{"compound": "CoPt2NiSi4", "space_group": "Pm", "system": "+1.5% biaxial strain in the (001) plane", "method": "GGA-PBE", "a-axis lattice constant [Å]": 5.401, "b [Å]": 3.531, "unit-cell parameter c [Å]": 5.822, "ρ [g cm⁻³]": 9.276, "mean nearest-neighbour distance [Å]": 2.343, "minimum first-shell distance around Pt [Å]": 2.443}
{"compound": "Sb2SSeTe", "space_group": "R3m", "system": "+0.75% biaxial strain in the (0001) plane", "method": "PBE+D3(BJ)", "a-axis lattice constant [Å]": 4.088, "unit-cell parameter c [Å]": 27.97, "ρ [g cm⁻³]": 5.932, "mean nearest-neighbour distance [Å]": 2.862, "minimum first-shell distance around S [Å]": 2.720, "maximum distance from S to its first-shell neighbors [Å]": 2.720}
{"compound": "Pd3PtSe4S4", "space_group": "P-1", "system": "-1.5% biaxial strain in the (001) plane", "method": "GGA-PBEsol", "a-axis lattice constant [Å]": 5.475, "b [Å]": 5.599, "unit-cell parameter c [Å]": 8.054, "ρ [g cm⁻³]": 6.449, "mean nearest-neighbour distance [Å]": 2.286, "minimum first-shell distance around S [Å]": 2.113}
{"compound": "LuZn3PAs2", "space_group": "#187", "system": "+1% uniaxial strain along [0001]", "method": "DFT-LDA", "a-axis lattice constant [Å]": 4.320, "unit-cell parameter c [Å]": 10.31, "ρ [g cm⁻³]": 5.497, "mean nearest-neighbour distance [Å]": 2.368, "minimum first-shell distance around Lu [Å]": 2.494, "maximum distance from Lu to its first-shell neighbors [Å]": 2.494}